We ran GGA-PBE on CNNbZr (space group R3m, no. 160) ((0001) biaxial strain, ε = +1%) and found that its calculated band gap E_g is 0.00 eV.